Simulation summary

HfVO₄ [P2/c] was studied in HSEsol, where its atomic volume equals 10 A^3/atom.

CaIn₂O₄ [Fd-3m] was studied in HSE06, where its atomic volume equals 14 A^3/atom.

Hf₁₅TaC₈N₈ [P1] was studied in LDA, where its ΔHf equals -1.6 eV atom⁻¹.

Within the study of a defect in HSE06 (on r2SCAN+rVV10's structures), a zinc substitutional on indium (ZnIn) in BiIn₃S₄ [Cc] is found to have a donor level below the CBM (HSE06) of 0.03 eV, a HSE06 acceptor ionisation energy of the defect, measured from the top of the valence band of 1.17 eV and a depth of the deepest CTL from the closest band edge (HSE06 hybrid functional) of 0.03 eV.

The (001) surface of Sc3S4 [C2/m] was studied in r2SCAN, where its specific surface energy equals 0.6 J m⁻².

Within r2SCAN, AgGeSiP₃ [Cc] is found to have a ΔHf of -0.1 eV atom⁻¹.

Lu₈Y₇MnO₂₄ [C2/m] was studied in r2SCAN0 (remark: the magnetic order is undecided), where its maximum local magnetic moment equals 3.54 μB, its Js equals 0.08 T and its magnetic energy difference ΔE = E_other − EFM (lowest-energy other order) equals 0.0 meV per magnetic atom.

Within r2SCAN+U, CaTiO₃ [R-3] is found to have a net spin moment of 0.0 μ_B/atom.

scheelite-type SrMoO₄ [I4₁/a] was studied in r2SCAN+U, where its calculated energy gap equals 4.2 eV.

A nitrogen interstitial defect (Nᵢ) in Ba₅Ga₆O₁₄ [Cmc2₁] was studied in r2SCAN (remark: with one O atom pushed out of its site), where its Eb of one added N atom equals -2.60 eV and its relaxation volume of one N interstitial equals 9.0 Å³.

Al₃BC [P6₃cm] was studied in HSEsol, where its net spin moment equals 0.0 μ_B/atom.

Within HSE06, chalcopyrite MgSnAs₂ is found to have a calculated lowest direct bandgap of 1.30 eV.

Cs₃AgSn₄ [Pmmn] was studied in r2SCAN+rVV10, where its mass per unit volume equals 4.79 g/cm^3, its energy relative to competing phases equals -16 meV per atom and its cohesive energy equals 2.78 eV atom⁻¹.

Within HSE06, BaUO₄ [Pbcm] is found to have a calculated lowest direct bandgap of 4.04 eV.

Within HSE06, NbV₃O₈ [Cmmm] (remark: the magnetic order is undecided) is found to have a maximum local magnetic moment of 1.50 μB, a Js of 0.38 T and a magnetic energy difference ΔE = E_other − EFM (lowest-energy other order) of 1 meV per magnetic atom.

Within RPBE, the (310) surface of Ag2AuInBi2 [Cmcm] (remark: relaxed again to a volume 9% larger than its try's) is found to have an energy of hydrogen adsorption with the revised Perdew–Burke–Ernzerhof (RPBE) functional of 0.58 eV, an energy of sulfur adsorption with the revised Perdew–Burke–Ernzerhof (RPBE) functional of 0.01 eV and a ΔE_H* − ΔE_S* (RPBE) of 0.56 eV.

V₂₀FeSi₄C₇(010) [Cmm2] was studied in r2SCAN, where its WF equals 4.7 eV.

Within r2SCAN, SrPdCu [Imma] is found to have a mass per unit volume of 7.35 g/cm^3, an energy relative to competing phases of 45 meV per atom, a cohesive energy of 3.62 eV atom⁻¹ and a density of states at the Fermi level of 0.25 per eV per atom.

Within HSE06, Cu₃AlSe₄ [I-42m] is found to have a calculated energy gap of 0.0 eV.

Within r2SCAN, a sulfur interstitial defect (Sᵢ) in Mg₄ZrN₄ [P-1] is found to have an Eb of one added S atom of -0.84 eV, a relaxation volume of one S interstitial of 14.4 Å³ and a change in total magnetic moment of the cell on adding one S atom of 0.00 μB.

Within r2SCAN, U₂ScNi₉(01-18) [R3m] is found to have a specific surface energy of 2.0 J m⁻².

Ba3Ga3N5 [C2/c] was studied in r2SCAN, where its mass per unit volume equals 5.99 g/cm^3, its energy relative to competing phases equals 8 meV per atom and its cohesive energy equals 4.21 eV atom⁻¹. Experiment gives it a density of 6.004 g/cm³ (monoclinic, calculated from X-ray cell).

Within r2SCAN, Zr₂AgCd(001) [P4mm] is found to have a specific surface energy of 1.0 J m⁻².

Within HSE06, Sr₇ZnTi₁₂O₃₂ [Cm] is found to have a calculated Eg (with SOC) of 3.97 eV, a mass per unit volume of 4.26 g/cm^3 and an energy relative to competing phases of 39 meV per atom.

The (111) surface of Cu16Cd8Si8TeSe24S7 [Cm] was studied in r2SCAN, where its specific surface energy equals 0.4 J m⁻².

ZnBe₃Te₄ [R3m] was studied in r2SCAN+rVV10, where its rigidity modulus equals 37 GPa and its Young's modulus equals 91 GPa.

Ag2ZnSnTe4 [I-4] was studied in r2SCAN, where its lowest antisite pair formation energy equals 0.34 eV.

Within HSE06 with spin-orbit coupling where it matters, Lu₂Te₄O₁₁ [C2/c] is found to have an electron effective mass of 2.80 m_0.

Lu2Ni21B6 [Fm-3m] was studied in r2SCAN, where its net spin moment equals 0.0 μ_B/atom.

Zn4Se3S [R3m] was studied in HSE06, where its net spin moment equals 0.0 μ_B/atom.

Within r2SCAN+U, Sr₁₆MnCr₇Sb₈O₄₈ [I4/m] (species: O2) is found to have an exothermicity of the O₂ uptake reaction of 2.78 eV per molecule and an O₂ mass uptake (step 1) of 1.8 %.

The (010) surface of Tm2AlSi2 [Immm] was studied in r2SCAN, where its WF equals 4.4 eV.